Computed values

## InScY₂ [P2₁/m]
r2SCAN meta-GGA results
elongation ratio of the Wulff shape: 1
flatness of the crystal's equilibrium form: 1.02
percentage area of the main crystallographic form in the equilibrium habit: 27 %
average surface energy of the equilibrium crystal shape: 1.08 J/m^2
nanoparticle formation energy (size 5 nm): -0.092 eV per atom
Wulff shape sphericity Ψ: 0.94

## Bi₃Ca₅O [I4/mcm]
r2SCAN+rVV10 results
elongation ratio of the Wulff shape: 1.07
flatness of the crystal's equilibrium form: 1
percentage area of the main crystallographic form in the equilibrium habit: 24 %
average surface energy of the equilibrium crystal shape: 0.75 J/m^2
nanoparticle formation energy (size 5 nm): -1.390 eV per atom
Wulff shape sphericity Ψ: 0.96

## V₅Se₈ [C2/m]
r2SCAN+rVV10 results
elongation ratio of the Wulff shape: 1.05
flatness of the crystal's equilibrium form: 3.98
percentage area of the main crystallographic form in the equilibrium habit: 66 %
average surface energy of the equilibrium crystal shape: 0.42 J/m^2
nanoparticle formation energy (size 5 nm): -0.790 eV per atom
Wulff shape sphericity Ψ: 0.67

## GaMgF₅ [C222₁]
r2SCAN meta-GGA results
elongation ratio of the Wulff shape: 1.04
flatness of the crystal's equilibrium form: 1.09
percentage area of the main crystallographic form in the equilibrium habit: 27 %
average surface energy of the equilibrium crystal shape: 0.793 J/m^2
nanoparticle formation energy (size 5 nm): -3.217 eV per atom
Wulff shape sphericity Ψ: 0.95

## Cu₅S₄ [I4̄2m]
r2SCAN+rVV10 results
elongation ratio of the Wulff shape: 1
flatness of the crystal's equilibrium form: 1.04
percentage area of the main crystallographic form in the equilibrium habit: 45 %
average surface energy of the equilibrium crystal shape: 0.699 J/m^2
nanoparticle formation energy (size 5 nm): -0.181 eV per atom
Wulff shape sphericity Ψ: 0.95

## Y4MgS2 [Cmcm]
r2SCAN meta-GGA results
elongation ratio of the Wulff shape: 1.12
flatness of the crystal's equilibrium form: 1.07
percentage area of the main crystallographic form in the equilibrium habit: 50 %
average surface energy of the equilibrium crystal shape: 0.924 J/m^2
nanoparticle formation energy (size 5 nm): -1.119 eV per atom
Wulff shape sphericity Ψ: 0.91

## half-Heusler BiNiGd
r2SCAN meta-GGA results
elongation ratio of the Wulff shape: 1
flatness of the crystal's equilibrium form: 1
percentage area of the main crystallographic form in the equilibrium habit: 59 %
average surface energy of the equilibrium crystal shape: 1.163 J/m^2
nanoparticle formation energy (size 5 nm): -0.512 eV per atom
Wulff shape sphericity Ψ: 0.94

## Cs3MgF5 [I4/mcm]
r2SCAN meta-GGA results
elongation ratio of the Wulff shape: 1.11
flatness of the crystal's equilibrium form: 1
percentage area of the main crystallographic form in the equilibrium habit: 37 %
average surface energy of the equilibrium crystal shape: 0.27 J/m^2
nanoparticle formation energy (size 5 nm): -3.139 eV per atom
Wulff shape sphericity Ψ: 0.94

## Ir₆Ba₄O₁₉ [I23]
r2SCAN meta-GGA results
remark: with most of the surface rearranged
elongation ratio of the Wulff shape: 1
flatness of the crystal's equilibrium form: 1
percentage area of the main crystallographic form in the equilibrium habit: 36 %
average surface energy of the equilibrium crystal shape: 1.082 J/m^2
nanoparticle formation energy (size 5 nm): -1.453 eV per atom
Wulff shape sphericity Ψ: 0.97

## NbNpO₄ [C2/c]
r2SCAN meta-GGA results
elongation ratio of the Wulff shape: 1.07
flatness of the crystal's equilibrium form: 1.27
percentage area of the main crystallographic form in the equilibrium habit: 25 %
average surface energy of the equilibrium crystal shape: 0.97 J/m^2
nanoparticle formation energy (size 5 nm): -3.171 eV per atom
Wulff shape sphericity Ψ: 0.927

## La₃BaTe₄ [Cmmm]
r2SCAN+rVV10 results
elongation ratio of the Wulff shape: 1.02
flatness of the crystal's equilibrium form: 1.013
average surface energy of the equilibrium crystal shape: 0.54 J/m^2
nanoparticle formation energy (size 5 nm): -1.698 eV per atom
Wulff shape sphericity Ψ: 0.81

## Zn₃Fe₅ [Cmmm]
r2SCAN meta-GGA results
elongation ratio of the Wulff shape: 1.02
flatness of the crystal's equilibrium form: 1.03
percentage area of the main crystallographic form in the equilibrium habit: 42 %
average surface energy of the equilibrium crystal shape: 1.942 J/m^2
nanoparticle formation energy (size 5 nm): 0.193 eV per atom
Wulff shape sphericity Ψ: 0.95